Calculated properties

With r²SCAN on HSE06 geometries, we obtain for Mg on Ga's site next to P on N's site in wurtzite GaN (P63mc) (charge 0, spin 1/2, about C3v symmetry, nucleus: Ga with 3 N at 1.92 to 1.95 Å and 1 P at 2.23 Å, 2.23 Å from the atom with the most spin, mean of 3 alike) (remark: the sign means little, as η is near 1) a quadrupole coupling eQVzz/h of ⁶⁹Ga of 9.80 MHz.
Calculations on O-site S (SO) in beta-Ga2O3 (charge +1, spin 1/2, on the O site with 3 Ga at a mean 1.91 Å, about C1 symmetry, nucleus: Ga with 3 O at 1.80 to 1.83 Å and 1 S at 2.22 Å, 2.22 Å from the atom with the most spin) with HSE06 (remark: this charge is never the stable one) yield a quadrupole coupling eQVzz/h of ⁶⁹Ga of 30.4 MHz, a field-gradient asymmetry η of 0.41, a net spin on the atom (in its Voronoi cell) of 0.000 electrons, a net s spin on the atom (in its PAW sphere) of -0.002 electrons, a net p spin on the atom (in its PAW sphere) of -0.005 electrons and a net d spin on the atom (in its PAW sphere) of 0.002 electrons.